Simulation summary

We ran harmonic transition-state theory on optB88-vdW//rev-vdW-DF2 on hydrogen-assisted abstraction MoF6* + H* → MoF5* + HF* on Mo(110) precovered with 5.3 H per nm² (lateral cell area: 1.12 nm²) (remark: the same calculation in rev-vdW-DF2 missed its lab check on clean surfaces' barriers; only an estimate, as no saddle converged; may be too fast, as any rise to the separated fragments isn't counted; further bonds break past the saddle) and found that its lg(kf/s⁻¹) at 200 °C, site-normalised, unit coverages is 2.9, its lg(kf/s⁻¹) at 300 °C, site-normalised, unit coverages is 4.7 and its lg(kf/s⁻¹) at 400 °C, site-normalised, unit coverages is 6.0.

We ran harmonic transition-state theory on RPBE//rev-vdW-DF2 on CH2CHCHO(ads) → CH2CHCO(ads) + H(ads) on the Ru(0001) surface and found that its base-10 logarithm of the forward reaction rate constant in s⁻¹ at 200 °C is 11.2, its base-10 logarithm of the forward reaction rate constant in s⁻¹ at 300 °C is 11.5, its base-10 logarithm of the forward reaction rate constant in s⁻¹ at 400 °C is 11.7, its log10 of the reverse rate coefficient in s⁻¹ per surface site at 300 °C, for unit coverages of the reacting species is 8.3 and its log10 of the fraction of gas-phase collisions with the surface that lead to reaction at 300 °C is 0.0.